Calculations on an In atom (bonded to 6 O and 1 H; to 6 O without the defect; 1.97 Å from the defect) at interstitial H (charge -1; as H on metal; nearest metals Zn at 1.7 Å, In at 2.0 Å, Zn at 2.8 Å, In at 3.3 Å and Zn at 3.4 Å) in amorphous In-Ga-Zn oxide (In:Ga:Zn = 1:1:4) with HSE06 on r2SCAN geometries (remark: such values missed their lab check, which had only other elements; a learned potential made the glass; usually not the lowest form at this charge) yield a quadrupole coupling C_Q of ¹¹⁵In of 166 MHz.

With HSE06 on r2SCAN geometries, we obtain for an In atom (bonded to 6 O; to 5 O without the defect; 3.71 Å from the defect) at an O vacancy holding one H (charge -1; as H on metal; the missing O was bonded to 2 In and 1 Ga; nearest metals In at 2.0 Å, Ga at 2.2 Å, In at 2.3 Å, In at 3.4 Å and Ga at 3.6 Å) in amorphous In-Ga-Zn oxide (In:Ga:Zn = 3:1:1) (remark: such values missed their lab check, which had only other elements; a learned potential made the glass; metals trap two of the electrons, and in HSE06 such forms are almost never as stable as charge +1) a quadrupole coupling C_Q of ¹¹⁵In of 303 MHz.

Calculations on an In atom (bonded to 4 O; to 5 O without the defect; 3.84 Å from the defect) at an O vacancy with two H 3.9 and 4.1 Å away (charge 0; as two H on metals; the missing O was bonded to 3 Ga; the metals nearest to the vacant site are Ga at 2.1 Å, Ga at 2.1 Å, Ga at 2.8 Å, Ga at 2.9 Å and Ga at 2.9 Å) in amorphous indium-gallium oxide (1:5 In:Ga) with HSE06 on r2SCAN geometries (remark: such values missed their lab check, which had only other elements; a learned potential made the glass; includes a lasting rearrangement of the glass) yield a quadrupole coupling C_Q of ¹¹⁵In of -95 MHz.

With HSE06 on r2SCAN geometries, we obtain for an In atom (bonded to 6 O; 2.24 Å from the defect) at an O vacancy (charge +2; the missing O was bonded to 1 In and 2 Ga; nearest metals In at 2.2 Å, Ga at 2.4 Å, Ga at 2.8 Å, In at 2.9 Å and In at 3.4 Å) in amorphous indium-gallium oxide (1:1 In:Ga) (remark: such values missed their lab check, which had only other elements; a learned potential made the glass; includes a lasting rearrangement of the glass) a quadrupole coupling C_Q of ¹¹⁵In of 229 MHz.